RbCdInI4Br2 (C2, No. 5), +0.75% biaxial strain in the (001) plane by PET-MAD-S 1.6 (machine-learned potential) => volume per atom 42.6 A^3/atom
In2Al4As5Sb (P3m1, No. 156), +1% biaxial strain in the (0001) plane, other dimensions held by MACE-MPA-0+D3(BJ) (machine-learned potential) => ΔE vs. the undeformed cell 2.496 meV atom⁻¹, ⟨σ_∥⟩ (tension positive) 1.523 GPa
PdAgSn4 (P4/mmm, No. 123) by PBEsol => volume per atom 23.5 A^3/atom
Zr3Co2Cu3 (P-62m, No. 189), -1.5% uniaxial strain along [0001] by LDA => calculated band gap E_g 0.00 eV